First-principles data

Formula  Case  Theory  Remark  Result
unmodified (10-10) surface of B4-type (wurtzite) ZnO  reaction ZnCl2(PEt3)2* + 2 H* (on O) → Zn vacancy holding 2 H + ZnCl2(PEt3)2(g) at a top Zn atom (originally bonded to 3 O), surface unit cell of 1.34 nm²  r2SCAN+rVV10  not checked against measurements  etch product desorption energy 3.71 eV
proton bound to O at the 180° domain wall on (11-20) in R3c LiTaO3  Y wall, defect charge +1 e, site (0.25, 0.625, 0.875) of the paraelectric rhombohedral parent cell, A_wall = 81 Å² per defect  LDA on r2SCAN+rVV10 geometries  not checked against measurements; a deeper place may be missing; uncorrected for its images' field, which can attract the wall  trapping energy of the defect at the domain wall, positive if attractive 0.112 eV
SiHCl3 adsorbed on Ni(111)  -  rev-vdW-DF2  this method missed its lab check on binding energies; some starts fell apart, so it may be short-lived  harmonic ΔG_ads at 200 °C, 10 Pa 0.76 eV; harmonic ΔG_ads at 300 °C, 10 Pa 0.99 eV; harmonic ΔG_ads at 400 °C, 10 Pa 1.22 eV
PtS2 (top)/GaS (bottom) bilayer with antiparallel orientation and AbbA AcB stacking  stacking notation starts at the bottom, capitals mark anions, common in-plane lattice imposed on the layers  HSE06-D3(BJ) on r2SCAN+rVV10 geometries  not checked against measurements; sensitive to the layer spacing, which this method didn't relax  energy with respect to the AbbA BaC stacking configuration 108.50 meV per unit cell
m-zirconium oxide  selenium-on-oxygen substitution, 4e site, 3 Zr + 1 O neighbors, mean distance 2.21 Å  HSE06  a further charge may be stable  q_max (stable charge states) 6 e; q_min (lowest stable charge state) 0.00 e
amorphous InGaZnO4 of low density (4.75 g/cm³)  In atom (bonded to 6 O; 2.71 Å from the defect) at an O vacancy holding two H (charge +2; as one H on metal and a hydroxyl; the missing O was bonded to 1 In, 1 Ga and 1 Zn; nearest metals Ga at 1.8 Å, In at 2.1 Å, Zn at 2.6 Å, Ga at 3.1 Å and Zn at 3.8 Å)  r²SCAN  not checked against measurements; a learned potential made the glass; without the cell's charged background, about 0.2 eV higher per unit of positive charge; with the core hole its sign may differ  initial-state contribution to the In 1s binding energy shift from the average over In atoms in the defect-free film 0.00 eV; ΔEB(In 1s, initial state) with respect to the same site in the defect-free cell 0.20 eV
clean copper (111) surface  ordered monolayer of the carboxylic acid C11H5F17O2 (R-COOH → RCOO* + ½ H2, R = 1H,1H,2H,2H-perfluorodecyl), coverage 3.64 molecules nm⁻², 2 per surface cell  r2SCAN+rVV10 on rev-vdW-DF2 geometries  this kind of calculation missed its lab check; such changes were mostly too negative  Φ_coated − Φ_uncoated 1.09 eV
low quartz (silicon(IV) oxide)  aluminum hopping between interstitial positions, path: the lowest for long-range travel along one line, charge +3  PBEsol  a rival form or path lies close; not checked against measurements  lowest principal component of the activation elastic dipole tensor, transition state minus the orientation average of the ground state (positive if the crystal expands) -5.1 eV; intermediate principal component of the activation elastic dipole, saddle point minus orientation-averaged ground state (positive if it expands the crystal) -0.3 eV; max. principal value of the migration dipole tensor, transition state minus orientational average of the ground state (> 0 for expansion) 2.1 eV
SiH3N(C(CH3)(NCH3))(CH3) adsorbed on Ni/Si-terminated NiSi(010) (axes b < a < c)  -  r2SCAN+rVV10//rev-vdW-DF2  the same calculation in rev-vdW-DF2 missed its lab check on binding energies  harmonic ΔG_ads at 200 °C, 10 Pa -0.90 eV; harmonic ΔG_ads at 300 °C, 10 Pa -0.57 eV; harmonic ΔG_ads at 400 °C, 10 Pa -0.24 eV
Ca adatom on free-standing 1H-WS2 monolayer with a WS_3 vacancy cut from the upper face, one W removed with three of its S neighbours  adsorption from the upper side, relaxed  r2SCAN+rVV10  -  net Bader charge of Ca 1.42 e; m_Hirshfeld(Ca) 0.00 Bohr magnetons; total magnetic moment 0 Bohr magnetons; nearest-neighbor Ca–S distance 2.55 angstrom; nearest-neighbor Ca–W distance 3.10 angstrom
the aqueous cleavage of the Si-O bond of Si(OSiH3)2(CH3)-OSiH3 (a cluster model of a low-k organosilicate) by H2PO4⁻  3 further explicit waters, etchant at 1 mol/L, associative path  ωB97M-V/C-PCM//B3LYP-D4  this method missed its lab check; the change with temperature is unreliable  log10 of the Eyring rate constant per bond (s⁻¹) at 80 °C and 1 M etchant 1.2; log10 of the Eyring rate constant per bond (s⁻¹) at 160 °C and 1 M etchant 1.4
CH3CHCH2 on Ru(10-11)  -  RPBE//rev-vdW-DF2  the same calculation in rev-vdW-DF2 missed its lab check  Ead (negative = bound) -0.57 eV; formation energy (reference species: CH4(g), H2(g)) 2.47 eV